DFT results

Q: What does DFT-r2SCAN give for K3Gd(BO3)2 (Pnnm)?
A: The boron 2p occupation number per atom is 1.1, the mean energy of the filled boron 2p states measured from the valence band edge is -4.15 eV, the oxygen 2p occupation number per atom is 5.0 and the mean energy of the filled oxygen 2p states measured from the valence band edge is -2.50 eV.

Task: estimate the DFT-r2SCAN result for LiZr3In4 (P4/mmm).
Answer: zirconium 4d occupation number per atom 3.1, mean energy of the filled zirconium 4d states measured from the Fermi level -1.59 eV, indium 5s occupation number per atom 1.1, mean energy of the filled indium 5s states measured from the Fermi level -6.05 eV, indium 5p occupation number per atom 2.3 and mean energy of the filled indium 5p states measured from the Fermi level -2.74 eV